Calculated properties

1. thermal ALD of Pt on Pt(111) from Pt(MeCp)(CH3)3, then O2, doses: 10 Pa for 2 s then 100 Pa for 10 s, with 5 s purges: a mean-field microkinetic model on RPBE//rev-vdW-DF2 (worse than guessing on published processes) (remark: this model missed its lab check; the model has no sink for the precursor's carbon, so any that stays limits growth; no growth of Pt; that may be false, as this functional puts deposition too far uphill) net areal density of Pt atoms added per cycle at 100 °C 0.00 atoms/nm², net areal density of Pt atoms added per cycle at 200 °C 0.00 atoms/nm²